Calculated properties

formula, symmetry, system, theory, remark, result
WRhPt(110) surface, I4mm, 11.7 Å film, PET-OMat-S (machine-learned potential), -, surface energy 2.58 J/m2
rhenium ditelluride (ReTe2), Pa-3, "(001) slab, 13.1 Å film", rVV10, -, vacuum work function 4.72 eV
CsVO3, Pbcm, "(010) surface, 18.2 Å film", r²SCAN, -, surface energy 0.18 J/m2
Au5Cu(100) surface, Cmmm, 9.8 Å film, PBEsol, doubtful, "near-Fermi-level density of states (DOS, window half-width ≈ 0.2 eV) 0.368 states/eV per atom"
FeIr3, Pm-3m, -, vdW-DF, doubtful: the result may owe much to the strain of another method's geometry, highest spin magnetic moment among all atomic sites 2.224 μB
CdGa2SiAs4, I-42m, -, WC, -, volume per atom 23.4 Å3/atom
K4RuN6O12, R-3, "neutral K vacancy (V(K)) (site 2 of 2), 46-atom cell", PBEsol, -, total spin moment m_s of the cell 1 μB
WC-type zirconium monotelluride, -, "Cd on the Zr site (Cd(Zr)), 1 in 18", r2SCAN+SOC, doubtful: it includes the strain energy of another functional's geometry, energy of substitution 2.81 eV
K4HgP2(11-20) surface, R-3m, 8.4 Å film, r²SCAN, -, IP 2.80 eV
FeCoAl, P3m1, "neutral Co vacancy (V(Co)) (14-fold site), 36-atom cell, from the pure elements", r²SCAN, -, formation enthalpy 1.50 eV
Ni3PtSi4Ge4, I4/mmm, -, MACE-MPA-0 (machine-learned potential), -, S-wave velocity of the polycrystalline material 2.247 km s⁻¹; Debye characteristic temperature from elastic data 302.5 K
Ti3Ta2NbRu6, P4mm, -, PBEsol, -, "near-Fermi-level density of states (DOS, window half-width ≈ 0.4 eV) 0.940 states/eV per atom"
CaMnRuSi2(100) surface, I-4m2, 4.0 Å film, PBEsol, -, surface energy 1.86 J/m2
indium niobate (InNbO4), P2/c, "(001) slab, 10.3 Å film", PBEsol, -, IP 6.78 eV
Nb2WMoC4(11-20) surface, P3m1, 4.4 Å film, r²SCAN, -, mean nearest-neighbour distance 2.083 Å; slab thickness d between the centres of the outermost atoms 2.876 Å; closest atom–atom distance 2.021 Å
stannite-type copper zinc germanium selenide, -, "Te on the Cu site (Te(Cu)), 1 in 10", r²SCAN, -, theoretical energy separation between the highest filled and lowest empty states 0.000 eV